Calculated properties

Task: estimate the r²SCAN+rVV10 result for a Cl atom (in AlCl2; bonded to Al, and to Zr of the surface; accepting an H bond from O) of the adsorbed product of the step O-H* + AlCl3 → O-AlCl2* + HCl on hydroxylated m-ZrO2(001) at a bridging OH coverage of 7.5 nm⁻² (coverage = 0.93/nm2) (remark: the product may have lower forms).
Answer: chlorine–aluminum bond length 2.31 angstrom, adsorbate–surface Cl–Zr bond length 2.73 angstrom, acceptor···H separation in the H bond accepted from O–H 2.42 angstrom and height above the topmost non-hydrogen atom of the adsorbate-free surface 1.2 angstrom